First-principles data

According to r²SCAN+U with independent particles and HSE06's gap, where absorption reaches 1 per μm, CuFeO<sub>3</sub> (space group R-3, #148) (gap: HSE06, wavelength: 193, thickness: 500) (remark: by direct transitions alone, 0.09 eV above the indirect gap) has a photon energy at which the absorption coefficient reaches 1 μm⁻¹ of 1.82 eV.

According to r²SCAN+rVV10, NdGaTe<sub>2</sub> (space group R-3m, #166) has a heat of formation of -1.07 eV per atom.

At the a fit to the RPA's screening (on r²SCAN's bands) level, Li<sub>2</sub>Ga<sub>7</sub> (space group Cm, #8) shows an inverse screening radius of 1.17 Å⁻¹.

At the phonons at Γ and the response to a field (r²SCAN+rVV10) level, HgCd<sub>4</sub>Ga<sub>2</sub>Se<sub>8</sub> (space group I-4m2, #119) (temperature: 600, bands: hse06, carriers: electrons, doping: 19) shows a relative permittivity ε<sub>r</sub> (static, AMSET input) of 11.6 and an effective polar optical phonon energy of 18 meV.

According to r²SCAN, for the best-conducting or the mean polarisation, LaNbSi (space group P4/nmm, #129) (remark: above a zero of ε1 at 1.06 eV that is too damped to count) has an energy of the first plasmon for the polarisation of highest conductivity or averaged over polarisations of 14.88 eV.

At the r²SCAN+rVV10 level, Ba3Bi5 (space group Fdd2) shows a V/N of 38.8 Å³/atom.

According to r²SCAN, W<sub>6</sub>Ni<sub>7</sub> (space group R-3m, #166) (remark: the magnetic order is undecided) has a highest magnetic moment on any atom of 0.47 μB, a magnetisation μ<sub>0M</sub> of 0.21 T, an unsigned degree of spin polarisation at E<sub>F</sub> of 2 % and a magnetic energy difference ΔE = E<sub>other</sub> − E<sub>FM</sub> (lowest-energy other order) of 1 meV per magnetic atom.

According to r²SCAN+rVV10, the (10-10) surface of wurtzite InP (space group P63mc) has an E<sub>vac</sub> − E<sub>VBM</sub> of 5.35 eV. In experiments on InP (F-43m), the ionisation energy is 5.7 eV (sum of gap and electron affinity).